First-principles data

With r2SCAN shifted to the HSE06 gap with spin–orbit coupling, we obtain for Bi2InGaO6 [P2_1/c, #14] a static refractive index n(0) of 2.44, a high-frequency relative permittivity of 5.96, an index of refraction at 589 nm of 2.57, a double refraction at long wavelengths of 0.051, a birefringence Δn at 589 nm of 0.061 and an Abbe number of 14.
With r2SCAN+rVV10 shifted to the HSE06 gap, we obtain for CuGa5Te8 [C2] a n at 589 nm along the indicatrix axis 24° from the crystallographic c axis of 3.89, a refractive index along the b axis at 589 nm of 3.96 and a refractive index n at 24° from [100] (λ = 589 nm) of 4.06.
Calculations on Rb2UO2Cl4 [C2/m, #12] with r2SCAN with spin–orbit coupling yield a valence-band spin splitting Δv of 0.00 meV, a spin-splitting coefficient αVB of 0.00 eV Å, a CB spin splitting of 0.00 meV and a CB spin-splitting coefficient α of 0.00 eV Å.
With r2SCAN, we obtain for LiMgCd6 [P-6m2] an average Bader charge of Li of 0.87 e, an average Bader charge of Mg of 1.53 e and an average Bader charge of Cd of -0.40 e.
With r2SCAN, we obtain for Ba3Ga2NbO9 [P-3m1] a PDOS(EF) of barium 5d orbitals per eV per atom of Ba of 0.022, a PDOS(EF) of gallium 4s orbitals per eV per atom of Ga of 0.001, a PDOS(EF) of gallium 4p orbitals per eV per atom of Ga of 0.006, a PDOS(EF) of niobium 4d orbitals per eV per atom of Nb of 0.005 and a PDOS(EF) of oxygen 2p orbitals per eV per atom of O of 0.34.
With r2SCAN, we obtain for Sc4PTe3 [Cmmm, #65] a mean ε2 over 800–2500 nm (interband only, no Drude term) of 13.
With r2SCAN+U, we obtain for YBi2MnO6 [P1, #1] a density-of-states mass of conduction electrons of 2.5 mₑ, a NC (300 K) of 9.8e+19 cm⁻³, a gap to the next-higher conduction band in the same spin channel of 1.15 eV, an opposite-spin CB edge relative to the overall CB minimum of 0.88 eV, an effective mass of holes of 2.0 mₑ and a hole density-of-states effective mass of 2.0 mₑ.
With r2SCAN, we obtain for CaEuAu2Ge2 [Imm2, #44] a PDOS(EF) of calcium 3d orbitals per eV per atom of Ca of 0.24, a PDOS(EF) of europium 5d orbitals per eV per atom of Eu of 0.51, a PDOS(EF) of europium 4f orbitals per eV per atom of Eu of 0.41, a PDOS(EF) of gold 5d orbitals per eV per atom of Au of 0.051, a PDOS(EF) of germanium 4s orbitals per eV per atom of Ge of 0.032 and a PDOS(EF) of germanium 4p orbitals per eV per atom of Ge of 0.21.
With r2SCAN, we obtain for Y3Cu5 [Cmcm, #63] a calculated band gap of 0.00 eV.
Calculations on Bi2(O2)F6 [P2_1/c, #14] with r2SCAN yield an occupation n_6s per Bi atom of 1.9, a centroid of the occupied Bi 6s PDOS (E_VBM = 0) of -7.38 eV, an occupation n_6p per Bi atom of 1.0, a centroid of the occupied Bi 6p PDOS (E_VBM = 0) of -3.94 eV, an occupation n_2p per O atom of 3.7 and a centroid of the occupied O 2p PDOS (E_VBM = 0) of -4.74 eV.
With r2SCAN, we obtain for mu-Mo6Co7 a magnetization M of 0.89 Bohr magnetons per atom.
Calculations on BaGaBi2 [C2/c, #15] with r2SCAN+rVV10 yield a reflectivity (450 nm) of 55 %, a reflectivity (550 nm) of 55 %, a reflectivity (633 nm) of 51 % and a reflectivity (650 nm) of 51 %.